First-principles data

crystal & space group & functional & result \\
\hline
triclinic ScRbHBP$_{2}$O$_{9}$ & P$\bar{1}$ & r2SCAN meta-GGA & rubidium electric field gradient (V$_{zz}$) 2.56 ×10²¹ V/m²; Rb quadrupolar asymmetry parameter η$_{Q}$ 0.60; magnitude of C$_{Q}$(Rb) 8.28 MHz; highest zero-field quadrupole resonance frequency of the Rb nuclei 4.38 MHz; scandium electric field gradient (V$_{zz}$) 1.56 ×10²¹ V/m²; Sc quadrupolar asymmetry parameter η$_{Q}$ 0.47 \\
tetragonal FeIn$_{2}$S$_{4}$ (iron thioindate) & I$\bar{4}$2m & r2SCAN+rVV10 & sulfur electric field gradient (V$_{zz}$) -8.58 ×10²¹ V/m²; S quadrupolar asymmetry parameter η$_{Q}$ 0.54; magnitude of C$_{Q}$(S) 14.4 MHz; highest zero-field quadrupole resonance frequency of the S nuclei 7.55 MHz \\
monoclinic MgBiF$_{5}$ & P2$_{1}$/c & r2SCAN meta-GGA & bismuth electric field gradient (V$_{zz}$) -19.8 ×10²¹ V/m²; Bi quadrupolar asymmetry parameter η$_{Q}$ 0.65; magnitude of C$_{Q}$(Bi) 202 MHz; highest zero-field quadrupole resonance frequency of the Bi nuclei 32.5 MHz; magnesium electric field gradient (V$_{zz}$) 1.11 ×10²¹ V/m²; Mg quadrupolar asymmetry parameter η$_{Q}$ 0.55 \\
trigonal LaSrNaF$_{6}$ & P3 & r2SCAN meta-GGA & sodium electric field gradient (V$_{zz}$) 1.21 ×10²¹ V/m²; Na quadrupolar asymmetry parameter η$_{Q}$ 0.00; magnitude of C$_{Q}$(Na) 3.05 MHz; highest zero-field quadrupole resonance frequency of the Na nuclei 1.52 MHz; strontium electric field gradient (V$_{zz}$) -0.96 ×10²¹ V/m²; Sr quadrupolar asymmetry parameter η$_{Q}$ 0.00 \\
rhombohedral Ag$_{6}$TeO$_{8}$ & R$\bar{3}$ & r2SCAN meta-GGA & silver electric field gradient (V$_{zz}$) -11.6 ×10²¹ V/m²; Ag quadrupolar asymmetry parameter η$_{Q}$ 0.92; tellurium electric field gradient (V$_{zz}$) 0.46 ×10²¹ V/m²; Te quadrupolar asymmetry parameter η$_{Q}$ 0.04 \\
KLuCoO3 & Cmcm & r2SCAN+U & potassium electric field gradient (V$_{zz}$) 2.17 ×10²¹ V/m²; K quadrupolar asymmetry parameter η$_{Q}$ 0.41; magnitude of C$_{Q}$(K) 3.16 MHz; highest zero-field quadrupole resonance frequency of the K nuclei 1.62 MHz; lutetium electric field gradient (V$_{zz}$) -18.4 ×10²¹ V/m²; Lu quadrupolar asymmetry parameter η$_{Q}$ 0.86 \\
Fe7Al2 & P-3m1 & r2SCAN meta-GGA & aluminum electric field gradient (V$_{zz}$) -0.04 ×10²¹ V/m² \\
monoclinic MnBiS$_{2}$Br & C2/m & r2SCAN meta-GGA & bismuth electric field gradient (V$_{zz}$) -31.0 ×10²¹ V/m²; Bi quadrupolar asymmetry parameter η$_{Q}$ 0.22; magnitude of C$_{Q}$(Bi) 316 MHz; highest zero-field quadrupole resonance frequency of the Bi nuclei 52.5 MHz; bromine electric field gradient (V$_{zz}$) -11.4 ×10²¹ V/m²; Br quadrupolar asymmetry parameter η$_{Q}$ 0.18 \\